Computed values

1. cyclo[C(CH2CH2)CHCHCHCH]* + * → cyclo[C(CHCH2)CHCHCHCH]* + H* over Mo(110): optB88-vdW//rev-vdW-DF2 (remark: the same calculation in rev-vdW-DF2 missed its lab check) transition-state energy relative to the adsorbed reactant 0.26 eV
2. Ru(CH2C(CH)CH2)(CO)3* → Ru(CO)3* + CH2C(CH)CH2* on Ru(10-11): r²SCAN+rVV10//rev-vdW-DF2 (remark: the same calculation in rev-vdW-DF2 missed its lab check; only an estimate, as no saddle converged) transition-state energy relative to the adsorbed reactant 0.42 eV
3. dissociation step *CCHCHCHCO → *CHCHCHC + *CO on the (111) facet of Rh: r²SCAN+rVV10//rev-vdW-DF2 (remark: the same calculation in rev-vdW-DF2 missed its lab check; the slab's lower magnetic state isn't used) transition-state energy relative to the adsorbed reactant 0.77 eV
4. decomposition of surface-bound NBN to surface-bound BN and nitrogen adatom on Ir(211): RPBE//rev-vdW-DF2 (remark: the barrier may be too low, as DFT didn't follow the whole path) transition-state energy relative to the adsorbed reactant 0.52 eV
5. loss of one I atom from adsorbed SiCl2I2 to the surface, forming SiCl2I* and I*, on Si-terminated MoSi2(112) in the tetragonal phase: optB88-vdW//rev-vdW-DF2 (remark: the same calculation in rev-vdW-DF2 missed its lab check; an adsorbate has partly split) transition-state energy relative to the adsorbed reactant 0.12 eV
6. cyclo[C(CHCH3)CHCHCHCH](ads) → cyclo[C(CHCH2)CHCHCHCH](ads) + H(ads) on the Ni-terminated (100) surface of δ-Ni2Si, indexed with b < a < c: RPBE//rev-vdW-DF2 transition-state energy relative to the adsorbed reactant 0.81 eV, saddle-point energy with respect to the gaseous reactant -0.31 eV